DFT results

r2SCAN+rVV10 run on TlAgPuBr6 [P-31c] finished: hole eff. mass (ab plane) = 1.5 m_e, hole eff. mass (c direction) = 1.4 m_e
r2SCAN meta-GGA run on monoclinic Y6SiAs2Se3 [C2/m] finished: resistivity × MFP, worst axis = 25.3 ×10⁻¹⁶ Ω m²
r2SCAN meta-GGA run on hexagonal LaZnAsN [P63mc] finished: average net Bader charge per La atom = 1.85 e, average net Bader charge per Zn atom = 0.64 e, average net Bader charge per As atom = -0.94 e, average net Bader charge per N atom = -1.55 e
r2SCAN meta-GGA run on cubic MoCr3 [Fm-3m] finished: real relative permittivity (n² − k²) at 633 nm = 26, imaginary part of the dielectric function at 633 nm = 36
r2SCAN meta-GGA run on Pd9ZnIn2 [P4/mmm] finished: average net Bader charge per Pd atom = -0.25 e, average net Bader charge per Zn atom = 0.57 e, average net Bader charge per In atom = 0.85 e
r2SCAN meta-GGA run on triclinic BaCaAs2O7 [P-1] finished: shear modulus = 20.6 GPa, modulus of elasticity in tension = 55.6 GPa, Poisson ratio = 0.35, calculated density = 4.41 g/cc, bulk modulus under hydrostatic loading = 59.2 GPa, AU = 4.6
r2SCAN+rVV10 run on triclinic C18H10N2O [P-1] finished: average electron effective mass = 6.70 m_e
HSE06 hybrid DFT run on Na6PdF8 [Fm-3m] finished: calculated smallest direct gap = 4.07 eV
r2SCAN+U run on trirutile Cr2MoO6 finished: shear modulus = 109 GPa, modulus of elasticity in tension = 282 GPa, Poisson ratio = 0.29, calculated density = 5.29 g/cc, bulk modulus under hydrostatic loading = 225 GPa, AU = 1.9
r2SCAN meta-GGA run on orthorhombic Hf6IrN4 [Cmcm] finished: calculated energy band gap = 0.0 eV
r2SCAN meta-GGA run on orthorhombic Mg6ZnSn [Amm2], 119Sn Mössbauer spectrum finished: isomer shift (IS) at the Sn site relative to CaSnO3 or SnO2 = 2.25 mm/s, quadrupolar splitting for Sn = -0.39 mm/s, Vzz(Sn) = 4.60 ×10²¹ V/m², asymmetry parameter η of the Sn EFG tensor = 0.42
r2SCAN meta-GGA run on Chevrel-phase CuMo3S4 [P-1] finished: stiffness matrix element C44 = 43.9 GPa, stiffness matrix element C55 = 27.5 GPa, stiffness matrix element C66 = 30.8 GPa, stiffness matrix element C14 = 4.9 GPa, stiffness matrix element C15 = 7.6 GPa, stiffness matrix element C16 = 5.6 GPa
r2SCAN meta-GGA run on rhombohedral Ca2LaMg2In2 [R-3m] finished: electron occupation of the 5p subshell per indium atom = 3.5, mean energy of the filled indium 5p states measured from the Fermi level = -1.51 eV
r2SCAN+rVV10 shifted to the HSE06 gap run on rhombohedral Li2SeI6 [R-3] finished: n(0) = 2.87, high-frequency dielectric constant = 8.22, optical constant n at 589 nm = 3.68, optical anisotropy Δn in the long-wavelength limit = 0.024, birefringence (λ = 589 nm) = 0.095, direct absorption onset at α = 1 μm⁻¹ = 2.32 eV
r2SCAN meta-GGA run on LaTaIr [P4/nmm] finished: resistivity × MFP, worst axis = 15.7 ×10⁻¹⁶ Ω m²
r2SCAN shifted to the HSE06 gap run on orthorhombic LuFeH5 [Cmcm] finished: direct absorption onset at α = 1 μm⁻¹ = 3.23 eV, calculated energy difference ΔE (absorption onset minus band gap) = 0.00 eV, direct absorption onset at α = 10 μm⁻¹ = 3.24 eV, direct optical absorption coefficient α at λ = 589 nm = 0.00 per μm, ideal solar conversion efficiency of a 0.5 micron thick PV cell without phonon-assisted absorption = 2.7 %